## LaPt5 (P6/mmm)
LAK results
density of states within about 0.2 eV of the Fermi level: 0.664 states/eV per atom

## ordered Sn₀.₅Ge₀.₅N (#122), 16 GPa
PBE results
density of states within about 0.2 eV of the Fermi level: 0.018 states/eV per atom

## Bi1 Ga1 Ge1 S4 (#119)
WC results
remark: doubtful
density of states within about 0.2 eV of the Fermi level: 0.161 states/eV per atom

## C2 Si1 Ta1 (#186), 5 GPa
WC results
density of states within about 0.2 eV of the Fermi level: 0.338 states/eV per atom

## NbReSe3Te (P3m1)
LDA results
density of states within about 0.2 eV of the Fermi level: 0.865 states/eV per atom

## Fe6 Ni1 Pd1 (#123), (001) plane strained biaxially by -4.5%, remaining dimensions unchanged
PBEsol results
remark: doubtful
density of states within about 0.2 eV of the Fermi level: 1.116 states/eV per atom
spin polarisation near the Fermi level: -33.04 %
energy relative to the unstrained cell: 68.81 meV/atom

## Ag2Ga2Se3Te (P3m1)
LDA results
density of states within about 0.2 eV of the Fermi level: 0.474 states/eV per atom

## ordered Sr₀.₅Ca₀.₅TaO₃ (#44)
PBE results
density of states within about 0.2 eV of the Fermi level: 0.273 states/eV per atom

## Mo1 N2 V1 (#156), biaxially strained by -1.5% in the (0001) plane
PBEsol results
density of states within about 0.2 eV of the Fermi level: 0.379 states/eV per atom
energy relative to the unstrained cell: 9.909 meV/atom
mean in-plane stress, positive in tension: -11.64 GPa

## Co1 Ni2 Pd3 Si3 (#156)
LDA results
density of states within about 0.2 eV of the Fermi level: 0.430 states/eV per atom

## Co1 Ge4 Ni1 Pd2 (#6), 3 GPa
LDA results
density of states within about 0.2 eV of the Fermi level: 0.305 states/eV per atom

## As1 Ga1 In1 N1 (#25)
r²SCAN+D3(BJ) results
density of states within about 0.2 eV of the Fermi level: 0.212 states/eV per atom
mean Fermi velocity: 4.590 10⁵ m/s

## Ag1 Ta2 (#65), cell parameters taken from Mo₂Ag
PBE results
density of states within about 0.2 eV of the Fermi level: 0.808 states/eV per atom

## rock-salt SiC (Fm-3m)
PBE results
density of states within about 0.2 eV of the Fermi level: 0.150 states/eV per atom
energy relative to the P3m1 structure: 739.3 meV/atom
mean Fermi velocity: 5.020 10⁵ m/s

## TiReS4 (P-6m2), at 2 GPa
rev-vdW-DF2 results
density of states within about 0.2 eV of the Fermi level: 0.727 states/eV per atom
spin polarisation near the Fermi level: 17.96 %
largest spin moment on one atom: 0.180 μB

## Pt1 Te4 W1 (#8), 3 GPa
PBE+D3(BJ) results
density of states within about 0.2 eV of the Fermi level: 0.386 states/eV per atom